Simulation summary

Task: estimate the rVV10 result for AtBr3 [Cmc21].
Answer: volume 35.4 Å³/atom

Task: estimate the HSE result for a (110) surface slab of IrCo2Al (about 7 Å thick, with Ga for the outermost Al).
Answer: calculated band gap 0.00 eV

Task: estimate the r2SCAN+rVV10 result for TiPtS3Te [P3m1] (remark: doubtful: it includes the strain energy of another functional's geometry).
Answer: formation energy -0.92 eV/atom

Q: What does GGA-PBEsol give for a neutral Pd-site vacancy (V_Pd) (next to 4 Mn and 8 Pd) in MnCoPd6 [P4/mmm] (32-atom cell)?
A: The density of states within about 0.4 eV of the Fermi level is 1.122 states/eV per atom, the spin polarisation near the Fermi level is -34.49 %, the net spin moment of the cell is 30.73 μB and the largest spin moment on one atom is 3.958 μB.

Q: What does r²SCAN give for a Mg-for-Ti substitution (Mg_Ti) (12-fold site) in Ti5Se4 [I4/m] (1 in 15)?
A: The substitution energy is 1.26 eV.

Task: estimate the LDA result for Zr2InN [P63/mmc].
Answer: density of states within about 0.4 eV of the Fermi level 0.406 states/eV per atom

Q: What does PET-OMat-S (machine-learned potential) give for Au substituting for Mg in MgZr4Cu [P4/mmm] (1 in 4)?
A: The substitution energy is -1.15 eV.

Q: What does r²SCAN give for Sn3Si11 [I-4m2]?
A: The lattice constant a is 4.004 Å and the lattice constant c is 39.99 Å.